DFT results

zinc-blende CdTe, Ru_{Cd} | r²SCAN+rVV10 | shortest Ru–Te bond length, q = +2: 2.56 Å | off-center displacement of Ru (charge state +2): 0.08 Å | shortest Ru–Te bond length, q = +1: 2.59 Å | off-center displacement of Ru (charge state +1): 0.07 Å | shortest Ru–Te bond length, q = 0: 2.61 Å | off-center displacement of Ru (charge state 0): 0.02 Å